r2SCAN, with independent particles gives Pd2ZrIn in Fm-3m (gap: HSE06) a film thickness required to reach an optical density of 3 at 193 nm of 48 nm, a thin-film refractive index (n) at λ = 193 nm of 1.19 and an Im(ñ) of the film at 193 nm of 2.29.
r2SCAN+rVV10 predicts that the (011) surface of orthorhombic Rb$_{2}$S (rubidium sulphide) in Pnma has an ionization potential (IP) of 2.74 eV.
r2SCAN+rVV10 gives ZnGeO3 in Pnma a mass per unit volume of 6.72 g/cm3, an energy relative to the most stable decomposition products of 88 meV per atom and a cohesive energy (E$_{coh}$) of 4.61 eV/atom.
r2SCAN+rVV10 predicts that orthorhombic PbZrO$_{4}$ in Cmmm has a compression modulus of 182 GPa.
r2SCAN gives orthorhombic La$_{7}$Pb$_{3}$O$_{2}$ in Cmmm a shear modulus G of 29 GPa and a modulus of elasticity in tension of 76 GPa.
r2SCAN predicts that monoclinic Sc$_{3}$Se$_{3}$S in Cm has a magnetic moment per atom of 0.00 μB/atom.
r2SCANh gives monoclinic NaCaSiO$_{3}$(OH) in P2$_{1}$ an electronic part of the relative permittivity (ε$_{el}$) of 2.57, a frequency of the lowest-lying optic mode at the zone centre of 96 cm-1 and a maximum zone-center phonon frequency with LO-TO splitting of 2725 cm-1.
r2SCAN+U gives monoclinic GaCrO$_{3}$ in C2/c a compression modulus of 159 GPa.
Meep, on r2SCAN gives orthorhombic Sc$_{3}$IrSi$_{3}$ in Pnma a wire-grid polarisation extinction ratio for 248 nm light of 34.2 dB and a TM transmittance of the wire-grid polarizer at 248 nm of 44 %.
optB86b-vdW predicts that tetragonal BaZrN$_{2}$ in P4/nmm has a magnetic moment per atom of 0.00 μB/atom.
time-dependent r2SCAN predicts that rhombohedral SrV$_{4}$S$_{8}$ in R3m has an energy of the dominant peak in the electron energy-loss spectrum from time-dependent DFT of 21.3 eV.
strained cells' stresses (r2SCAN+rVV10) gives ScGe3Te6 in P-1 (temperature: 600, bands: hse06, carriers: holes, doping: 19) a longitudinal elastic constant c$_{l}$ (input to AMSET) of 42 GPa.
r2SCAN gives the (10$\bar{1}$7) surface of rhombohedral CaCu$_{4}$P$_{2}$ in R$\bar{3}$m a surface energy γ of 1.00 J/m2.
r2SCAN+rVV10 gives tetragonal LaRu$_{2}$Ge$_{2}$ in I4/mmm a magnetic moment per atom of 0.00 μB/atom.
r2SCAN predicts that the (11-20) surface of CaTa2N3 in P63/mcm has a work function φ of 3.13 eV.
r2SCAN gives orthorhombic BaZn$_{2}$Si$_{2}$O$_{7}$ in Cmcm a mass per unit volume of 4.31 g/cm3, an energy relative to the most stable decomposition products of -3 meV per atom and a cohesive energy (E$_{coh}$) of 5.53 eV/atom.
r2SCAN predicts that orthorhombic Ca$_{2}$ZnO$_{3}$ in Cmc2$_{1}$ has a mass per unit volume of 3.65 g/cm3, an energy relative to the most stable decomposition products of 99 meV per atom and a cohesive energy (E$_{coh}$) of 4.94 eV/atom.
r2SCAN gives cubic Sc$_{3}$ZnO in Pm$\bar{3}$m a formation energy per atom of -1.52 eV/atom.
HSE06 gives rhombohedral LiSnCl$_{3}$ (lithium tin trichloride) in R3c a calculated E$_{g}$ of 4.72 eV.
r2SCAN predicts that the (211) surface of tetragonal TaNb$_{2}$B$_{2}$ in P4/mbm has a work function φ of 3.95 eV.
linear response in r2SCAN predicts that tetragonal MgAg$_{2}$In$_{3}$ in P$\bar{4}$m2 (spin-orbit: if heavy) has a λ$_{e}$-ph of 0.42.
r2SCAN gives double perovskite Sr$_{2}$TbRuO$_{6}$ (remark: 4f moments left out) a magnetic moment per atom of 0.00 μB/atom.
derived from AMSET without the carriers' screening of phonons (r2SCAN's bands fitted to HSE06's, with spin-orbit coupling), and from the phonons' Boltzmann equation (r2SCAN+rVV10) predicts that rhombohedral HfGeO$_{3}$ in R$\bar{3}$ has a peak p-type ZT at 900 K with the lattice thermal conductivity scaled from 300 K of 0.071.
r2SCAN+D4 predicts that rhombohedral BiGeTe$_{3}$ in R$\bar{3}$ has a formation energy per atom of -0.20 eV/atom.
r2SCAN gives Cu3SI2 in Imm2 a mass per unit volume of 5.59 g/cm3, an energy relative to the most stable decomposition products of 18 meV per atom, a cohesive energy (E$_{coh}$) of 3.09 eV/atom and an electronic DOS g(E$_{F}$) of 0.62 per eV per atom.
BSE on r2SCAN predicts that monoclinic ZnN$_{2}$H$_{4}$Te in P2$_{1}$ has a X-ray linear dichroism (XLD) at the nitrogen K edge of 6.10 Mb and a BSE core-exciton binding energy of the first N K-edge peak of 1.0 eV.
r2SCAN+rVV10 gives monoclinic KTlGeSe$_{3}$ in C2/m an electron density-of-states effective mass of 1.76 mₑ, a density of states effective mass of holes m$_{dh}$ of 2.91 mₑ, a minimum energy separation to the next conduction band for states near the CBM of 0.65 eV, an electron effective mass in the lightest direction of 0.57 mₑ, an electron effective mass in the heaviest direction of 2.59 mₑ and an energy separation between the CBM and the opposite-spin conduction band edge of 0.00 eV.
r2SCAN gives the (081) surface of orthorhombic Th$_{5}$Cu$_{6}$ in Cmmm a surface energy γ of 1.27 J/m2.
PBEsol, with HSE06's band energies predicts that Sr2GeSe2S2 in Ama2 has a magnitude of the Seebeck coefficient at a hole concentration of 10¹⁸ cm⁻³ in that model of 550 uV/K, a valence-band DOS mass m*$_{DOS}$ based on HSE06 band energies of 1.52 mₑ, an electron mobility weighted by the density-of-states effective mass to the power 3/2 of 14 cm²/(V s), a p-type weighted mobility μ$_{p}$(m$_{d}$*/m$_{0}$)^(3/2) of 16 cm²/(V s) and a μ$_{amb}$ of 14.3 cm²/(V s).
r2SCAN predicts that monoclinic Mg$_{2}$CrNb$_{2}$O$_{8}$ in C2/c has a maximum local moment m$_{max}$ of 2.82 μB, a saturation magnetization of 0.33 T and an energy of the lowest non-ferromagnetic order relative to the ferromagnetic state of 1 meV per magnetic atom.
r2SCAN+U gives rhombohedral ScCrO$_{3}$ (scandium chromite) in R3c a magnetic moment per atom of 0.00 μB/atom.
r2SCAN+U predicts that triclinic CuZnW$_{2}$O$_{8}$ in P1 has a V/N of 11.1 Å³/atom.